Formula; Functional; Remark; Activation barrier from the separately adsorbed reactants [eV]
reaction Ru(EtCp)2* + O* → Ru(EtCp)* + cyclo[C(CH2CH3)(O)CHCHCHCH]* on Ru(10-15); rev-vdW-DF2; "this method missed its lab check; a much lower path may exist; only an estimate, as no saddle converged"; 1.53